Formula; System; Functional; Remark; Reactive adsorption energy from the gas (negative if exothermic) [eV]
Ta(NMe2)5 adsorbed on bare Si(100), with buckled dimers (p(2×2)); coverage 0.85 per nm², reacted: split into TaC6H18N3 (on Si) and 2 × C2H6N (on Si), 2 Ta-N bonds opened; rev-vdW-DF2//r2SCAN+rVV10; "the same calculation in r2SCAN+rVV10 missed its lab check; other products may be lower"; -3.34
atomic F adsorbed on α-cristobalite SiO2(101) with 4.9 Si-H per nm²; coverage 0.61 per nm², reacted: on 1 Si, H came loose from the slab, and in the surface 1 Si-H bond opened; rev-vdW-DF2//r2SCAN+rVV10; "not checked against measurements; other products may be lower"; -2.92
tBuOH adsorbed on Si0.5Ge0.5(100)-(2×1), with one H on each dimer atom; coverage 0.82 per nm², reacted: split into C4H9O (on Si) and H (on Ge), 1 O-H bond opened; ωB97M-V//r2SCAN+rVV10; "not checked against measurements; one random arrangement of the alloy; other products may be lower"; -1.07
MoF6 on amorphous InGaZnO4 with 6.9 OH/nm²; coverage 0.86 per nm², reacted: MoOF6 (with O from the surface, on In and Zn); rev-vdW-DF2//r2SCAN+rVV10; "not checked against measurements; one small patch, and a learned potential made the glass; the surface is metastable, as it has a lower form; other products may be lower"; -1.84
adsorbed S atom on amorphous Al2O3 (7.2 OH/nm²); coverage 0.90 per nm², reacted: SOH (with OH from the surface, on Al); HSE06-D3//r2SCAN+rVV10; "not checked against measurements; one small patch, and a learned potential made the glass; the surface is metastable, as it has a lower form; other products may be lower"; -1.69
SiCl4/CoSi2(111), clean surface, Si-Co-Si trilayer termination; coverage 0.91 per nm², reacted: split into SiCl2 (on Co) and 2 × Cl (on Co and Si), 2 Si-Cl bonds opened; rev-vdW-DF2; "not checked against measurements; other products may be lower"; -1.19
CF2 on bare θ-phase TaN(0001) terminating in Ta; coverage 1.12 per nm², reacted: split into CF (on Ta) and F (on Ta), 1 C-F bond opened; r2SCAN+rVV10; "this method missed its lab check; the surface is metastable, as it has a lower form; other products may be lower"; -6.57